Simulation summary

SrYGa2As3 (P3m1), (11-20) surface by DFT-r2SCAN (remark: on (11−20), N next to Ga and Y, H to As) => final-state energy for NH3 dissociation onto adjacent sites (r2SCAN) -1.66 eV
AlGaLi2Ge2(112) slab (#115) by DFT-r2SCAN (remark: on (112), N next to Al and Li, H to Ge) => final-state energy for NH3 dissociation onto adjacent sites (r2SCAN) -1.61 eV
tau1-Al3Fe3Si2(10-1) slab by DFT-r2SCAN (remark: on (10−1), N next to Al, H to Fe) => final-state energy for NH3 dissociation onto adjacent sites (r2SCAN) -1.39 eV
SrLiAs(210) slab (#62) by DFT-r2SCAN (remark: on (210), N next to Li and Sr, H to As) => final-state energy for NH3 dissociation onto adjacent sites (r2SCAN) -1.08 eV
Sc2CO(10-14) slab (#166) by DFT-r2SCAN (remark: on (10−14), N next to Sc, H to C) => final-state energy for NH3 dissociation onto adjacent sites (r2SCAN) -1.65 eV
SnNiLu(101) slab (#62) by DFT-r2SCAN (remark: on (101), next to Lu and Ni) => final-state energy for NH3 dissociation onto adjacent sites (r2SCAN) -2.32 eV
Ni3Ce3Sb4(110) slab (#220) by DFT-r2SCAN (remark: on (110), next to Ce and Ni) => final-state energy for NH3 dissociation onto adjacent sites (r2SCAN) -0.81 eV
Sc5CoS4(001) slab (#87) by DFT-r2SCAN (remark: on (001), next to Co and Sc) => final-state energy for NH3 dissociation onto adjacent sites (r2SCAN) -2.37 eV